DFT results

the gas-phase dissociative electron attachment e⁻ + OEt → C2H5⁻ + O, parent molecule: ethoxyl radical by r2SCAN-D4//ωB97X-D3(BJ) (remark: not checked against measurements; a structure keeps a stray imaginary mode) => thermochemical threshold Eth(0 K) 4.42 eV
Y(OH)2(H2O)-OY(OH)2(H2O)(aq), before any attack on the bond shown by the dash, its lowest tautomer has a proton moved by ωB97M-V/SMD//B3LYP-D4 => Y(central)–O(leaving) Wiberg index 0.50, charge of the central Y in Knizia's intrinsic atomic orbital scheme 1.62 e, partial charge on the leaving oxygen from intrinsic atomic orbital analysis -0.84 e, highest occupied orbital eigenvalue εH -10.393 eV, LUMO energy level (E_LUMO, potentially a diffuse state) 0.466 eV
HfO2/SiO2 on Si(001) (model 2), Si atom (bonded to 1 H at 1.49 Å, 1 O at 1.64 Å and 2 Si at 2.33 Å; 0.5 Å into the Si from the Si/SiO2 interface at the channel's lower face) in a stack by HSE (remark: one small model of the interface) => q_Si (IAO, ground state) 0.69 e
amorphous In-Zn oxide (In:Zn = 1:1), Zn atom (bonded to 4 O at 1.93 to 2.08 Å), defect-free, quenched sample 2 by LAK on r2SCAN geometries (remark: such values missed their lab check; a learned potential made the glass) => ⁶⁷Zn C_Q -16.3 MHz